At the r2SCAN+U level, orthorhombic F6Tl2U (Immm, No. 71) shows an electron mass (along a) of 14 m_e. According to r2SCAN+rVV10, monoclinic Br2CaI2Sr (C2/m, No. 12) has an electron mass (along b) of 0.43 m_e, an electron mass (at 13° from c) of 0.95 m_e and an electron mass (at 13° from the normal to the bc plane) of 2.1 m_e. According to r2SCAN+U, monoclinic Ba2CuF14Mn2Zn (C2/c, No. 15) has an electron mass (at 15° from the normal to the ab plane) of 9.4 m_e and an electron mass (along b) of 18 m_e. According to r2SCAN+rVV10, orthorhombic AgNdSSe2Sr (Cmcm, No. 63) has an electron mass (along a) of 0.41 m_e, an electron mass (along b) of 0.87 m_e and an electron mass (along c) of 1.1 m_e. At the DFT-r2SCAN level, monoclinic Cm(OH)2F (P21/m, No. 11) shows an electron mass (along b) of 0.52 m_e, an electron mass (at 14° from the normal to the ab plane) of 0.55 m_e and an electron mass (at 14° from a) of 0.60 m_e. At the r2SCAN+rVV10 level, trigonal LiMnNaTe2 (P3m1, No. 156) shows an electron mass (in the ab plane) of 1.0 m_e and an electron mass (along c) of 12 m_e. According to DFT-r2SCAN, monoclinic Ca2InLiO4 (P2/m, No. 10) has an electron mass (at 19° from the normal to the ab plane) of 0.41 m_e and an electron mass (across that direction) of 0.37 m_e. According to DFT-r2SCAN, hexagonal B3F12Sc (P63/m, No. 176) has an electron mass (in the ab plane) of 46 m_e and an electron mass (along c) of 4.9 m_e.